First-principles data

1. zincblende SiGe, pair made of the Si vacancy and a H interstitial defect, alloy with ordered site occupancies, energetically preferred defect structure taken separately for each charge: DD-r2SCAN (remark: the spin is unsure; not checked against measurements) ΔV_rel (q = -1, EF = EV) -5.9 Å^3, V_rel (q = -1, EF = CBM) -3.3 Å^3, rate of change of the formation energy with equibiaxial tensile strain in (001), charge -1, Fermi level at the top of the valence band 42 meV/%, strain sensitivity of the defect formation energy under [110] uniaxial tensile stress, signed minimum over orientations (q = -1, Fermi level at VBM) -5 meV/%, max. dE_f/dε over orientations (uniaxial stress ∥ [110], tensile ε > 0, q = -1, EF = E_VBM) 45 meV/%
2. bare RuAl(110) surface, Cl atom (bonded to Mo, and to 2 Ru of the surface; one of 2 alike) of intact adsorbed MoOCl4, coverage = 1.00/nm2: RPBE ΔSCF on r2SCAN+rVV10 geometries (remark: not checked against measurements; at best metastable, as a reacted form is lower) Cl 2p3/2 binding energy shift relative to Cl bonded to Mo in gas-phase MoOCl4 (work function of the adsorbate-free surface added) -2.20 eV
3. zincblende AlAs (space group F-43m), Co-on-Al substitution, total magnetic moment 2 μB for q = 0 and 3 μB for q = -1: hybrid DFT (HSE06) (remark: such energies were too low in their lab check) classical (Franck-Condon) emission energy for radiative electron capture at charge 0 1.72 eV, vertical photoionization energy for hole emission from charge state 0 0.37 eV
4. gaseous Ni(CO)3(thf), name: tricarbonyl(tetrahydrofuran)nickel: ωB97M-V//ωB97X-D3(BJ) cation relaxation energy (E_relaxed − E_neutral geometry) -0.79 eV
5. the reaction CH2NH* → CHNH* + H* on Si-terminated hexagonal MoSi2(10-11): optB88-vdW//rev-vdW-DF2 (remark: not checked against measurements) energy of reaction with all species adsorbed separately -0.06 eV
6. threefold-coordinated C atom (Si_3≡C•) near the interface of SiO2 on polar 4H-SiC faces, 0.8 Å into the 4H-SiC from interface 2, the C face, (000-1), of 4H-SiC against SiO2, total charge 0, reaction: C• + NH3 → C-NH2 + H: hybrid DFT (HSE06) (remark: one path at one site in one model; not checked against measurements) energy barrier from the initial state to the transition state 3.43 eV, Ea,rev 1.09 eV, ΔE = E_final − E_initial 2.33 eV
7. a shorted capacitor of tetragonal (P4mm) KNbO3 (001) between Ag(001) electrodes, 17 cation planes thick, ending in NbO2, fcc Ag strained to fit the film, abrupt single-domain model, polarity named as it started: LDA on r2SCAN+rVV10 geometries (remark: not checked against measurements; the film lost most of its polarization as it relaxed; sensitive to the k-mesh; carriers spilled into the film in r2SCAN+rVV10, so barriers and fields reflect a pinned band edge, not the interface; rough, as the potential in the film isn't linear) Ez in the film (+z along the out-of-plane polarization) 0.1 MV/cm
8. InGaZnO4 (space group P2/m), Sb-on-Ga substitution, no cation disorder, net spin moment per supercell 1 μB in charge state +1 and 0 μB in charge state 0: hybrid DFT (HSE06) (remark: one charge is never the lowest (negative U); such barriers missed their lab check, and real ones can be far lower) classical electron trapping barrier from configuration-coordinate potential energy curves, defect charge +1 before capture 0.06 eV, Marcus barrier for electron capture in charge state +1 0.06 eV, classical hole-capture energy barrier from the crossing of the configuration-coordinate curves, initial charge 0 0.47 eV, ΔEb for h⁺ capture (Marcus), initial charge state 0 0.55 eV
9. β-Si3N4, pair made of a P-on-Si substitution and the N vacancy, charge -3, spin 1/2, on the N site with 3 Si at a mean 1.74 Å, about Cs symmetry, nucleus: Si with 4 N at 1.63 to 1.78 Å, 4.07 Å from the atom with the most spin: hybrid DFT (HSE06) (remark: its atoms moved far from the named sites; the isotropic part lacks core polarization) isotropic hyperfine constant a(²⁹Si) -23.8 MHz, ²⁹Si dipolar hyperfine coupling T (A∥ = a_iso + 2T) -2.43 MHz
10. diamond cubic Si (space group Fd-3m), substitutional Sn atom, Δμi = 0 for all elements, relative to the elemental phases: hybrid DFT (HSE06) (remark: not checked against measurements) formation energy with the Fermi level at midgap 0.64 eV, most stable charge state with the Fermi level at midgap 0.00 e, defect formation energy of the 0 charge state for EF at the valence band edge 0.64 eV
11. Si-O bond-breaking step in wet etching of low-k OSG (modeled by the Si(CH3)3-OH cluster) by aqueous F⁻, microsolvated by 3 extra waters, 1 mol/L etchant, associative route: r2SCAN-D4/SMD//B3LYP-D4 (remark: this method missed its lab check) ΔG(separated reactants → reactant complex) at 25 °C 21.6 kJ/mol, G(TS1) − G(separated reactants) for Si–F formation at 25 °C 87.1 kJ/mol, free energy of the adduct intermediate relative to the isolated reactants at 25 °C 70.1 kJ/mol, ΔG of TS2 vs. separated reactants (Si–O cleavage, 25 °C) 89.2 kJ/mol, Gibbs free energy of the product complex relative to the separated reactants at 25 °C 65.6 kJ/mol
12. T-phase (P4mm) BaTiO3 (001) layer between two grounded Pt (001) contacts, film: 16 cation layers, terminations: TiO2 (bottom) and BaO (top), electrodes: fcc Pt strained to the film, model: abrupt single-domain, polarization: up, spontaneously reversed from down: HSE06 band edges on the r2SCAN+rVV10 line-up (remark: this method missed its lab check) electron injection barrier at the electrode from which the polarization points away 0.81 eV, electron injection barrier at the electrode to which the polarization points 1.46 eV, EF − EV at the interface that the polarisation points away from 2.54 eV, hole barrier Φh at the interface with positive bound polarization charge 1.89 eV